DFT results

Compound  Symmetry  Case  Functional  Work function Φ [eV]
Ga2VO4  Imma  (101) surface, outermost layer V, subsurface Ga  DFT (r2SCAN)  3.5
Nb6InSb  Pm-3  (110) surface, outermost layer half a plane of InSb, subsurface 2 Nb  DFT (r2SCAN)  4.2
G-phase Ti6Co16Si7  -  (110) surface, outermost layer 2 Co, subsurface 2 Ti  DFT (r2SCAN)  4.5
Bi4Ru2O11  P-1  (001) surface, outermost layer half a plane of O, subsurface O  DFT (r2SCAN)  5.3
PuRu3B2  P6/mmm  (10-10) surface, outermost layer PuRu, subsurface B  DFT (r2SCAN)  3.7
Nb5Mn3  P4/mmm  (110) surface, ending in Nb5Mn3 over Nb5Mn3  DFT (r2SCAN)  4.3
Nd5Ga3  I4/mcm  (110) surface, ending in half a plane of Ga over Nd4Ga2  DFT (r2SCAN)  3.4
CeNiGa6  P4/mmm  (102) surface, ending in Ga over 2 Ga  DFT (r2SCAN)  4.4
spinel Ni3O4  -  (100) surface, outermost layer Ni, subsurface Ni2O4  DFT (r2SCAN)  4.8
UCu2Si2  I4/mmm  (001) surface, outermost layer 2 Cu, subsurface Si  DFT (r2SCAN)  4.4
Co4Ni3  Immm  (001) surface, outermost layer Co, subsurface Co  DFT (r2SCAN)  4.4
Fe5O7  C2/m  (10-1) surface, outermost layer FeO, subsurface O  DFT (r2SCAN)  5.8
MoFe2B4  Immm  (011) surface, outermost layer half a plane of Mo, subsurface Fe  DFT (r2SCAN)  4.3
La3Ni2In3  C2/m  (20-1) surface, outermost layer half a plane of La, subsurface In  DFT (r2SCAN)  2.8
CuMnHfSe4  Imma  (011) surface, ending in half a plane of Mn over Cu  DFT (r2SCAN)  4.9
CeNiAl4  Cmcm  (001) surface, outermost layer half a plane of Al, subsurface Al and CeNiAl  DFT (r2SCAN)  4.0
Sc6RhTe2  P-62m  (10-10) surface, outermost layer Sc, subsurface Te  DFT (r2SCAN)  3.2
Ti2V2GeSi  P4mm  (101) surface, outermost layer half a plane of Ti, subsurface Ti and V  DFT (r2SCAN)  3.4
Fe2MnGa  I4/mmm  (112) surface, outermost layer Fe2MnGa, subsurface Fe2MnGa  DFT (r2SCAN)  4.6
α-germanium nitride  -  (10-10) surface, outermost layer Ge, subsurface Ge and 2 N  DFT (r2SCAN)  5.7
HfNiGe  Pnma  (100) surface, ending in Hf over Ni  DFT (r2SCAN)  3.1
Ti2ZnC MAX phase  -  (0001) surface, outermost layer Zn, subsurface Ti  DFT (r2SCAN)  4.3
NdMn2Si2  I4/mmm  (001) surface, ending in Si over 2 Mn  DFT (r2SCAN)  5.0
Ba2RhN2  I4/mmm  (110) surface, outermost layer Ba2RhN2, subsurface Ba2RhN2  DFT (r2SCAN)  2.8